Computed values

1. Ge2HfO7Sn [C2]: r²SCAN upper bound on the polarization switching barrier 461 meV per atom, upper bound on the ideal switching field 119 MV/cm, excess energy of the non-polar reference phase over the polar crystal 461 meV per atom
2. LuO6Y3 [C2]: r²SCAN upper bound on the polarization switching barrier 176 meV per atom, polar double-well depth (upper bound) 160 meV per atom, excess energy of the non-polar reference phase over the polar crystal 160 meV per atom
3. GaO6Y3 [Cmc21]: r²SCAN upper bound on the polarization switching barrier 217 meV per atom, polar double-well depth (upper bound) 217 meV per atom, upper bound on the ideal switching field 204 MV/cm, excess energy of the non-polar reference phase over the polar crystal 217 meV per atom
4. Ca3GaNa3P4 [P63mc]: r²SCAN upper bound on the polarization switching barrier 69.6 meV per atom, polar double-well depth (upper bound) 69.6 meV per atom, excess energy of the non-polar reference phase over the polar crystal 69.6 meV per atom
5. CaGa3LaS7 [P21]: r²SCAN upper bound on the polarization switching barrier 115 meV per atom, polar double-well depth (upper bound) 37.4 meV per atom, upper bound on the ideal switching field 435 MV/cm, excess energy of the non-polar reference phase over the polar crystal 37.4 meV per atom
6. Gd2Mo3O12 [Pba2]: r²SCAN upper bound on the polarization switching barrier 62.8 meV per atom, polar double-well depth (upper bound) 41.3 meV per atom, excess energy of the non-polar reference phase over the polar crystal 41.3 meV per atom
7. K6MnSe4 [P63mc]: r2SCAN+rVV10 upper bound on the polarization switching barrier 60.5 meV per atom, polar double-well depth (upper bound) 60.5 meV per atom, excess energy of the non-polar reference phase over the polar crystal 60.5 meV per atom
8. B3Cd4O10Y [Cm]: r²SCAN upper bound on the polarization switching barrier 332 meV per atom, upper bound on the ideal switching field 226 MV/cm, excess energy of the non-polar reference phase over the polar crystal 332 meV per atom
9. O4SnTi [I41md]: r²SCAN upper bound on the polarization switching barrier 230 meV per atom, polar double-well depth (upper bound) 193 meV per atom, upper bound on the ideal switching field 65.8 MV/cm, excess energy of the non-polar reference phase over the polar crystal 193 meV per atom
10. GaNaO4Si [P63]: r²SCAN upper bound on the polarization switching barrier 676 meV per atom, polar double-well depth (upper bound) 118 meV per atom, upper bound on the ideal switching field 310 MV/cm, excess energy of the non-polar reference phase over the polar crystal 118 meV per atom
11. B3Cd4GdO10 [Cm]: r²SCAN upper bound on the polarization switching barrier 326 meV per atom, upper bound on the ideal switching field 206 MV/cm, excess energy of the non-polar reference phase over the polar crystal 326 meV per atom
12. BiCa2NbO6 [Cmc21]: r²SCAN upper bound on the polarization switching barrier 281 meV per atom, polar double-well depth (upper bound) 186 meV per atom, upper bound on the ideal switching field 123 MV/cm, excess energy of the non-polar reference phase over the polar crystal 281 meV per atom
13. ordered Ga0.125Al0.875N [Cm]: r²SCAN upper bound on the polarization switching barrier 378 meV per atom, polar double-well depth (upper bound) 218 meV per atom, upper bound on the ideal switching field 154 MV/cm, excess energy of the non-polar reference phase over the polar crystal 218 meV per atom
14. RbOH·H2O [Cmc21]: r²SCAN upper bound on the polarization switching barrier 125 meV per atom, polar double-well depth (upper bound) 125 meV per atom, upper bound on the ideal switching field 132 MV/cm, excess energy of the non-polar reference phase over the polar crystal 125 meV per atom
15. C11H24N2O4 [P1]: r2SCAN+rVV10 upper bound on the polarization switching barrier 136 meV per atom, polar double-well depth (upper bound) 136 meV per atom, excess energy of the non-polar reference phase over the polar crystal 136 meV per atom
16. InGa7N8 [Cm]: r²SCAN upper bound on the polarization switching barrier 360 meV per atom, upper bound on the ideal switching field 134 MV/cm, excess energy of the non-polar reference phase over the polar crystal 360 meV per atom